Ba2AuN (Cmcm) by r²SCAN+rVV10 => formation energy -0.69 eV atom⁻¹
rhombohedral Ag₃₁In₉Sm₈ (R3m) by DFT (r2SCAN) => formation energy -0.26 eV atom⁻¹
trigonal As₂Sn₂Sr (P3̄m1) by DFT (r2SCAN) => formation energy -0.59 eV atom⁻¹
trigonal BiBr₂Ca (P3̄m1) by r²SCAN+rVV10 => formation energy -1.70 eV atom⁻¹